First-principles data

When Sr2ErRuO6 (P2_1/c) is calculated with DFT (r2SCAN), the electron effective mass along [010] is 0.60 m₀ and the me*[100] is 0.72 m₀.
When Ca2NiCoN2 (Pmmm) is calculated with DFT (r2SCAN), the electron m* (∥ c) is 0.18 m₀, the electron effective mass along [010] is 0.29 m₀ and the me*[100] is 7.0 m₀.
We ran r²SCAN+rVV10 on AgGaP2Se6 (Pbca) and found that its electron effective mass along [010] is 0.90 m₀, its electron m* (∥ c) is 1.6 m₀ and its me*[100] is 2.3 m₀.
We ran r²SCAN+rVV10 on CsAsPo2 (R-3m) and found that its effective mass of electrons in the (001) plane is 0.045 m₀ and its electron m* (∥ c) is 0.45 m₀.
When GeAsTe (Pnna) is calculated with r²SCAN+rVV10, the electron m* (∥ c) is 0.40 m₀, the me*[100] is 0.42 m₀ and the electron effective mass along [010] is 2.3 m₀.
When Na2Nb4O11 (R-3c) is calculated with DFT (r2SCAN), the effective mass of electrons in the (001) plane is 2.4 m₀ and the electron m* (∥ c) is 1.6 m₀.
We ran DFT (r2SCAN) on Li3PaSn2S6 (C2/m) and found that its electron effective mass along [010] is 25 m₀ and its electron effective mass along a direction 11° from [10−1] is 26 m₀.
We ran DFT (r2SCAN) on BaNbO2N (P4mm) and found that its effective mass of electrons in the (001) plane is 0.40 m₀ and its electron m* (∥ c) is 9.4 m₀.
When Tl2RaS2 (R-3m) is calculated with r²SCAN+rVV10, the effective mass of electrons in the (001) plane is 0.43 m₀ and the electron m* (∥ c) is 0.62 m₀.
When AcHBr2 (P6_3/mmc) is calculated with r²SCAN+rVV10, the effective mass of electrons in the (001) plane is 0.60 m₀ and the electron m* (∥ c) is 3.3 m₀.
We ran DFT (r2SCAN) on Sm2TbYN4 (P2/m) and found that its electron effective mass along [010] is 0.16 m₀, its electron effective mass along a direction 7° from [10−1] is 0.17 m₀ and its electron effective mass along a direction 7° from [101] is 0.18 m₀.
When BaLa2Cr2TiO9 (Cmmm) is calculated with r²SCAN+U, the electron m* (∥ c) is 1.3 m₀.
We ran r²SCAN+U+rVV10 on KCu2CrCl8 (P-1) and found that its effective mass of electrons in the [10−1] direction is 4.5 m₀.
We ran DFT (r2SCAN) on HfZr2Ni4Bi4 (I-42m) and found that its effective mass of electrons in the (001) plane is 0.29 m₀ and its electron m* (∥ c) is 0.85 m₀.
We ran r²SCAN+rVV10 on In4AtBr3 (Cmmm) and found that its me*[100] is 0.28 m₀, its electron effective mass along [010] is 0.30 m₀ and its electron m* (∥ c) is 0.33 m₀.
When Cu2TcBr6 (R-3) is calculated with r²SCAN+rVV10, the effective mass of electrons in the (001) plane is 2.3 m₀ and the electron m* (∥ c) is 4.9 m₀.
When LaYS3 (P2_1/m) is calculated with DFT (r2SCAN), the electron effective mass along [010] is 0.40 m₀, the effective electron mass at 7° to the c direction is 0.58 m₀ and the electron mass in a direction 7° away from the perpendicular to the b–c plane is 0.62 m₀.
When FrIn(SO4)2 (C2/m) is calculated with DFT (r2SCAN), the electron effective mass along [010] is 0.46 m₀, the electron effective mass in a direction tilted 21 degrees from the a axis is 0.77 m₀ and the electron effective mass along a direction 19° from [101] is 0.95 m₀.
We ran r²SCAN+rVV10 on C4H10Cl2N10Zn (C2/c) and found that its electron m* (∥ c) is 9.5 m₀ and its electron effective mass along [010] is 21 m₀.
When Li3NiOF3 (P4/mmm) is calculated with r²SCAN+U, the effective mass of electrons in the (001) plane is 14 m₀ and the electron m* (∥ c) is 21 m₀.
When LaAsP4 (P2_1/m) is calculated with DFT (r2SCAN), the electron effective mass along a direction 12° from [101] is 0.33 m₀, the electron effective mass along a direction 7° from [10−1] is 0.59 m₀ and the electron effective mass along [010] is 0.76 m₀.
When CaMgNbO4F (C2/c) is calculated with DFT (r2SCAN), the effective electron mass at 5° to the c direction is 0.62 m₀, the electron mass in a direction 5° away from the perpendicular to the b–c plane is 0.88 m₀ and the electron effective mass along [010] is 0.91 m₀.
We ran DFT (r2SCAN) on hambergite (Be2(BO3)(OH)) and found that its electron effective mass along [010] is 0.54 m₀, its electron m* (∥ c) is 0.55 m₀ and its me*[100] is 0.58 m₀.
We ran r²SCAN+rVV10 on Na3Sr3Bi2Sb (P-62m) and found that its effective mass of electrons in the (001) plane is 0.17 m₀ and its electron m* (∥ c) is 0.093 m₀.
We ran DFT (r2SCAN) on Li2BaCaP2 (P-3m1) and found that its effective mass of electrons in the (001) plane is 0.39 m₀ and its electron m* (∥ c) is 1.7 m₀.
When CsK2LiBr4 (Cmcm) is calculated with r²SCAN+rVV10, the me*[100] is 0.39 m₀, the electron m* (∥ c) is 0.40 m₀ and the electron effective mass along [010] is 0.40 m₀.
We ran DFT (r2SCAN) on Cs2Pd(NO2)2Cl2 (P-1) and found that its effective mass of electrons at an angle of 20° to the crystallographic b axis is 1.4 m₀, its electron mass in a direction 25° away from the perpendicular to the b–c plane is 5.1 m₀ and its electron effective mass along a direction 25° from [1−11] is 11 m₀.
When Cs3Cd(NO3)I4 (Pnma) is calculated with r²SCAN+rVV10, the me*[100] is 5.3 m₀, the electron m* (∥ c) is 9.0 m₀ and the electron effective mass along [010] is 9.7 m₀.
We ran r²SCAN+rVV10 on BaErCuTe2Se (Cmcm) and found that its me*[100] is 0.27 m₀, its electron effective mass along [010] is 0.61 m₀ and its electron m* (∥ c) is 0.74 m₀.
When K2PaNpN4 (P2/m) is calculated with DFT (r2SCAN), the electron effective mass along [010] is 2.4 m₀, the electron effective mass in a direction tilted 16 degrees from the a axis is 2.5 m₀ and the electron effective mass in a direction tilted 16 degrees from the perpendicular to the ab plane is 12 m₀.
When SrAl4S7 (Pmn21) is calculated with DFT (r2SCAN), the me*[100] is 0.30 m₀, the electron m* (∥ c) is 0.92 m₀ and the electron effective mass along [010] is 1.7 m₀.
We ran DFT (r2SCAN) on CrAsSe (Pca2_1) and found that its electron m* (∥ c) is 0.59 m₀, its me*[100] is 0.82 m₀ and its electron effective mass along [010] is 0.85 m₀.